Computed values

| Crystal | System | Theory | Remark | Result |
|---|---|---|---|---|
| a-Al₂O₃ (7.2 OH/nm²) | reaction MoCl5 → MoCl4* + Cl* at a full inhibitor layer of methanethiol (bound by MeSH + OH* → CH3S* + H2O; 4.5 per nm²), 1.11 nm² cell, gas at 10 Pa | transition-state theory on rev-vdW-DF2//r²SCAN+rVV10 | not checked against measurements; from a constrained structure, not a true saddle; one patch of a glass that a learned potential made; the slab has a lower form; with estimated vibrations | base-10 logarithm of the unimolecular rate constant from the adsorbed state in s⁻¹ at 400 °C -2.9 |
| a-HfO₂ (6.7 OH/nm²) | reaction O-H* + HfCp(NMe2)3 → O-Hf(C5H5)(NMe2)2* + HNMe2 (HfCp(NMe2)3 = (cyclopentadienyl)tris(dimethylamido)hafnium) at a full inhibitor layer of butylamine (bound by BuNH2 + OH* → C4H10N* + H2O; 4.2 per nm²), less one molecule per cell,, 1.19 nm² cell, gas at 10 Pa | transition-state theory on rev-vdW-DF2//r²SCAN+rVV10 | not checked against measurements; a surface atom is drawn up, over an unknown barrier; from a constrained structure, not a true saddle; one patch of a glass that a learned potential made; the top may be a constrained point on the way into the layer; with estimated vibrations | base-10 logarithm of the unimolecular rate constant from the adsorbed state in s⁻¹ at 250 °C -5.5 |
| AlN(0001), with NH2 on three in four of the top Al atoms and NH3 on the rest | reaction MoCl5 → MoCl4(NH)* + Cl* (in which its Mo-Cl bond parts, with what it took from the surface in brackets), 1.00 nm² cell, gas at 10 Pa | transition-state theory on optB88-vdW//r²SCAN+rVV10 | r2SCAN+rVV10 missed its lab check on sticking probabilities; includes a surface proton's move; other bonds change too; the polar slab has an unscreened field; with estimated vibrations | base-10 logarithm of the unimolecular rate constant from the adsorbed state in s⁻¹ at 250 °C 0.4 |
| β-Si₃N₄(0001) with mixed OH/NH termination (6.0 and 6.0 groups per nm², respectively) | reaction N-H* + HfCl4 → N-HfCl3* + HCl, 1.50 nm² cell, gas at 10 Pa | transition-state theory on rev-vdW-DF2//r²SCAN+rVV10 | this method missed its lab check on sticking probabilities; a higher saddle may lie on the way; a lower path may exist; includes a surface proton's move; other bonds change too; the slab has a lower form; with estimated vibrations | base-10 logarithm of the unimolecular rate constant from the adsorbed state in s⁻¹ at 250 °C -11.4 |
| pristine W(110) | reaction triazole → C2H3N3* (with its ring open; triazole = 1,2,4-triazole), 1.13 nm² cell, gas at 10 Pa | transition-state theory on optB88-vdW//r²SCAN+rVV10 | r2SCAN+rVV10 missed its lab check on sticking probabilities; with estimated vibrations | base-10 logarithm of the unimolecular rate constant from the adsorbed state in s⁻¹ at 250 °C 12.7 |
| a-SiO₂ (4.1 OH/nm²) | reaction O-H* + MoCp2H2 → O-MoH2(C5H5)* + CpH (MoCp2H2 = bis(cyclopentadienyl)dihydridomolybdenum), 1.45 nm² cell, gas at 10 Pa | transition-state theory on ωB97M-V//r²SCAN+rVV10 | r2SCAN+rVV10 missed its lab check on sticking probabilities; one patch of a glass that a learned potential made; the adsorbed and transition states count from slightly different forms of the surface; the reference surface relaxed to a lower form; the slab has a lower form; with estimated vibrations | base-10 logarithm of the unimolecular rate constant from the adsorbed state in s⁻¹ at 250 °C -0.9 |
| pristine Ru(0001) | reaction [C6H17N2Si]* + Hf(OtBu)4 → OtBu* + [C6H17N2Si]Hf(OtBu)3* (Hf(OtBu)4 = tetrakis(tert-butoxo)hafnium) at a full inhibitor layer of bis(dimethylamino)dimethylsilane (bound by SiMe2(NMe2)2 → SiC6H17N2* + ½ H2; 1.9 per nm²), less one molecule per cell,, 1.57 nm² cell, gas at 10 Pa | transition-state theory on optB88-vdW//r²SCAN+rVV10 | not checked against measurements; from a constrained structure, not a true saddle; with estimated vibrations | base-10 logarithm of the unimolecular rate constant from the adsorbed state in s⁻¹ at 250 °C -17.8 |
| m-ZrO₂(1̄11) hydroxylated with 4.5 bridging OH nm⁻² | reaction O-H* + Ru(EtCp)2 → O-Ru(EtCp)* + EtCpH (Ru(EtCp)2 = bis(ethylcyclopentadienyl)ruthenium) at a full inhibitor layer of butylphosphonic acid (bound by BuPO3H2 + OH* → PC4H10O3* + H2O; 4.5 per nm²), 1.33 nm² cell, gas at 10 Pa | transition-state theory on rev-vdW-DF2//r²SCAN+rVV10 | not checked against measurements; from a constrained structure, not a true saddle; the reference layer relaxed to a lower form; with estimated vibrations | base-10 logarithm of the unimolecular rate constant from the adsorbed state in s⁻¹ at 250 °C -83.5 |
| bare TiN(100) | reaction WF6 → WF6* (between the inhibitors) at a full inhibitor layer of acetylacetone (enol) (bound by Hacac → C5H7O2* + ½ H2; 3.4 per nm²), less one molecule per cell,, 1.78 nm² cell, gas at 10 Pa | transition-state theory on optB88-vdW//r²SCAN+rVV10 | not checked against measurements; from a constrained structure, not a true saddle; its electronic state is in doubt; the adsorbed precursor is ionized, so this holds only at about one per cell; the top may be a constrained point on the way into the layer; with estimated vibrations | base-10 logarithm of the unimolecular rate constant from the adsorbed state in s⁻¹ at 400 °C 8.7 |
| a-TiO₂ (4.1 OH/nm²) | reaction [C5H7O2]* + MoO2Cl2 → Cl* + [C5H7O2]MoO2Cl* at a full inhibitor layer of acetylacetone (enol) (bound by Hacac + OH* → C5H7O2* + H2O; 2.0 per nm²), less one molecule per cell,, 1.46 nm² cell, gas at 10 Pa | transition-state theory on ωB97M-V//r²SCAN+rVV10 | not checked against measurements; one patch of a glass that a learned potential made; with estimated vibrations | base-10 logarithm of the unimolecular rate constant from the adsorbed state in s⁻¹ at 400 °C 3.9 |
| a-InGaZnO₄ (6.9 OH/nm²) | reaction O-[C3H9Si]* + Ru(EtCp)2 → O-Ru(EtCp)* + [C3H9Si]EtCp (Ru(EtCp)2 = bis(ethylcyclopentadienyl)ruthenium) at a full inhibitor layer of (dimethylamino)trimethylsilane (bound by SiMe3(NMe2) + H* → SiC3H9* + C2H7N; 3.4 per nm²), 1.16 nm² cell, gas at 10 Pa | transition-state theory on optB88-vdW//r²SCAN+rVV10 | not checked against measurements; crowded by its periodic images; from a constrained structure, not a true saddle; one patch of a glass that a learned potential made; the slab has a lower form; with estimated vibrations | base-10 logarithm of the unimolecular rate constant from the adsorbed state in s⁻¹ at 250 °C -46.1 |
| Cu₂O(100) with 5.6 bridging OH/nm² (model of native copper oxide) | reaction [C5H7O2]* + Ru(EtCp)2 → EtCp* + [C5H7O2]Ru(EtCp)* (Ru(EtCp)2 = bis(ethylcyclopentadienyl)ruthenium) at a full inhibitor layer of acetylacetone (enol) (bound by Hacac + OH* → C5H7O2* + H2O; 2.8 per nm²), 1.43 nm² cell, gas at 10 Pa | transition-state theory on optB88-vdW//r²SCAN+rVV10 | not checked against measurements; from a constrained structure, not a true saddle; the constraint may raise the top; with estimated vibrations | base-10 logarithm of the unimolecular rate constant from the adsorbed state in s⁻¹ at 250 °C -17.4 |